First-principles data

r²SCAN+rVV10 run on Sr2Ir3O8 in C2/m finished: modulus of elasticity in shear = 39 GPa, E = 106 GPa
r²SCAN run on Li3Ta8Os3Ir5Sn5Ge3 in Pmm2, (012) surface (remark: perhaps lowered by a distortion) finished: E_surf = 2.25 J m⁻²